Simulation summary

Ba₃CaGa₄ (C2/m); r2SCAN; electrons per atom (filled shells, Ba 5p) 6.0; band centre from the Fermi level (filled shells, Ba 5p) -14.07 eV; electrons per atom (filled shells, Ga 4s) 1.3; band centre from the Fermi level (filled shells, Ga 4s) -5.84 eV; electrons per atom (filled shells, Ga 4p) 2.8; band centre from the Fermi level (filled shells, Ga 4p) -1.51 eV
MnAuI₆ (C2/m); HSE06; computed band gap 0.0 eV
SrRhIrO₆ (P312); r2SCAN; net moment 0.0 μB/atom
SrMg2Ga4Al (R-3m); r2SCAN; energy of formation -0.2 eV/atom
K₂PbZn₂Se₄ (C2/m); r²SCAN+rVV10; computed least direct gap 1.80 eV; computed band gap with spin-orbit coupling 1.45 eV
CsRbSnCl₄ (I4mm); r²SCAN+rVV10; mean Bader basin volume (Cs) 40.8 Å³; mean Bader basin volume (Rb) 30.8 Å³; mean Bader basin volume (Sn) 20.6 Å³; mean Bader basin volume (Cl) 36.3 Å³
LaRuRhAs2 (I-4m2); r2SCAN; electrons per atom (filled shells, La 5d) 2.1; band centre from the Fermi level (filled shells, La 5d) -2.85 eV; electrons per atom (filled shells, La 4f) 0.2; band centre from the Fermi level (filled shells, La 4f) -1.84 eV; electrons per atom (filled shells, Ru 4d) 7.3; band centre from the Fermi level (filled shells, Ru 4d) -2.79 eV
La₄GeSbN (Cmcm); r²SCAN+rVV10; magnetisation 0.066 T; spin polarisation at Fermi level 19 %
K₂MgPuS₄ (P2/m); r2SCAN; electron mass (along a) 2.3 m_e; electron mass (along b) 2.9 m_e
Cu₅AgAl₂ (Pbam); r2SCAN; interband ε2 (3 eV) 12; interband ε2 (5 eV) 6.4
KIBrF (R3m); r²SCAN+rVV10; field gradient Vzz (F) 11.9 ×10²¹ V/m²; field gradient's asymmetry (F) 0.00
Y₂Ni₂Pt₅Ga (P4/mbm); r2SCAN; electrons per atom (filled shells, Ga 4s) 1.2; band centre from the Fermi level (filled shells, Ga 4s) -6.73 eV; electrons per atom (filled shells, Ga 4p) 2.3; band centre from the Fermi level (filled shells, Ga 4p) -3.53 eV
Mo₄O₁₁ (Pc); r²SCAN+U; density 4.00 g/cm³
Sr₂Zn₂O₂TeS (P3m1); r2SCAN; field gradient Vzz (Te) 1.16 ×10²¹ V/m²; field gradient's asymmetry (Te) 0.00; field gradient Vzz (S) -7.35 ×10²¹ V/m²; field gradient's asymmetry (S) 0.00; quadrupole coupling size (S) 12.3 MHz; highest NQR line (S) 6.17 MHz
CrFe₄Ir (F4̄3m); r2SCAN; plasma frequency 3.85 eV; rms Fermi velocity 3.92 ×10⁵ m/s; resistivity times mean free path 13.6 ×10⁻¹⁶ Ω m²; spin polarisation of current -4 %
YCo₂Al₈ (Pbam); r2SCAN; field gradient Vzz (Y) -4.69 ×10²¹ V/m²; field gradient's asymmetry (Y) 0.68
PdPt₂Cu₉ (P4/mmm); r2SCAN; interband ε2 (0.5 eV) 12; interband ε2 (0.75 eV) 13; interband ε2 (1 eV) 26; interband ε2 (1.25 eV) 29; interband ε2 (1.5 eV) 24; interband ε2 (2 eV) 17
PbVO(PO₄) (P1̄); r²SCAN+U shifted to the HSE06 gap; refractive index at 589 nm (nearly perpendicular to the ab plane) 1.97; refractive index at 589 nm (at 38° from b) 2.01; refractive index at 589 nm (at 32° from a) 2.06
Tl₂W₃MoO₁₂ (C2/m); r²SCAN+U; nearest neighbours (W–O) 1.87 Å; nearest neighbours (Mo–O) 1.99 Å; nearest neighbours (Tl–O) 2.75 Å
Cs₂PaTeI₅ (I4mm); r²SCAN+rVV10 shifted to the HSE06 gap; computed onset above band gap 0.27 eV; onset of direct absorption at 10 per μm 2.70 eV; direct absorption at 589 nm 0.010 per μm; efficiency of an ideal solar cell 0.5 μm thick by direct absorption 14.5 %
TlBCl₄ (P4̄2₁c); r²SCAN+rVV10 shifted to the HSE06 gap; refractive index at 589 nm (across c) 1.84; refractive index at 589 nm (along c) 1.87
SrZr(AsO₄)₂ (P3̄m1); r2SCAN; mean Bader basin volume (Sr) 17.8 Å³; mean Bader basin volume (Zr) 10.1 Å³; mean Bader basin volume (As) 7.5 Å³; mean Bader basin volume (O) 16.9 Å³
SrPuCl6 (R-3); HSE06; computed least direct gap 2.89 eV
InSnBi2 (P4/mmm); r²SCAN+rVV10; energy of formation 0.1 eV/atom